With r2SCAN+SOC, we obtain for In substituting for Ti in 1T-TiTe2 (space group P-3m1) (1 in 9) an electronic density of states near the Fermi level (within about 0.4 eV) of 0.451 states/eV per atom.